Simulation summary

compound; symmetry; method; remark; max. atomic moment [Bohr magnetons]; J_s [T]; lowest energy among non-FM spin configurations, referenced to FM [meV per magnetic atom]
MnSi15N32; R-3; DFT (r2SCAN); the magnetic order is undecided; 2.59; 0.10; 0.0